DFT results

ruarsite (RuAsS) / r2SCAN+rVV10 / energy of the cheapest swap of two unlike atoms 5.24 eV
K2UO4 [I4/mmm] / HSE06 / calculated least direct gap 4.09 eV
CeIrIn2 [Cmcm] / r2SCAN / largest atomic moment 0.92 μB / magnetisation 0.00 T / size of the spin polarisation at Fermi level 0.00 % / lead of parallel spins over the best other order -18 meV per magnetic atom
Ba3SrSb2O9 [P-1] / an estimate of Ce³⁺'s light (r2SCAN+U ΔSCF and a learned potential's force constants) / estimated Stokes shift of Ce³⁺ 0.33 eV / estimated width of each of Ce³⁺'s two emission bands at 300 K 261 meV
Sr3CdO4 [Pm-3m] / r2SCAN+rVV10 / volume 15.9 Å³ per atom
V2O3(SO4)2 [C2/c] / HSE06 / calculated band gap 3.52 eV
Ca4Hg3Sb [I4/mmm] / r2SCAN / net magnetic moment 0.00 μB per atom
CaTe3O8 [C2/c] / r2SCAN / density 5.65 g/cm³ / energy above competing phases -29 meV/atom / cohesive energy 4.17 eV/atom [expt.: density = 5.699 g/cm³ (carlfriesite, calculated from cell, X-ray)]
LiY(SO4)2 [I-4] / r2SCAN / density 3.75 g/cm³ / energy above competing phases 74 meV/atom / cohesive energy 5.03 eV/atom
Cs2WO4 [Pnma] / r2SCAN+rVV10 / formation energy -2.40 eV per atom
ZrGe2O6 [C2/c] / r2SCAN / formation energy -2.40 eV per atom
Mg3CdS4 [P-43m], Sb on S's site / the study of a defect (r2SCAN, against HSE06's band edges) / defect's formation energy in mid-gap, under the growth that favours it 2.58 eV
TiBiH [P4/nmm] / r2SCAN+D4 / volume 17.0 Å³ per atom
Tl4Nb4O13 [R3m] / r2SCAN+rVV10 / largest atomic moment 0.56 μB / magnetisation 0.08 T / size of the spin polarisation at Fermi level 14 %
GaSiTe [R-3m] / HSE06 / calculated least direct gap 1.64 eV
CuAuSn [I4/mmm], (0 0 1) facet / RPBE / adsorption energy of H by RPBE 0.439 eV / adsorption energy of CO by RPBE -0.02 eV / adsorption energy of H less that of CO by RPBE 0.45 eV
La6Ir3Te [P21/m] / r2SCAN+rVV10 / net magnetic moment 0.00 μB per atom
La2GeS [I41/amd] / r2SCAN+rVV10 / density 5.67 g/cm³ / energy above competing phases -3 meV/atom / cohesive energy 5.66 eV/atom / states at Fermi level 0.21 per eV per atom
Tl9NdTe6 [I4/m] / r2SCAN+rVV10 / volume 32.8 Å³ per atom
LuScRu2 [Fm-3m], (110) surface / r2SCAN / work function 4.02 eV
Cr2MnFeAl2 [P4mm] / r2SCAN / bulk modulus 99 GPa
C8O4Se2 [Pnnm], (1 1 1) facet / r2SCAN+rVV10 / surface energy 0.17 J/m²
AgSn2As3 [Cc] / r2SCAN+rVV10 / bulk modulus 59 GPa
PbSnTeSe [R3m] / HSE06 / calculated band gap 0.41 eV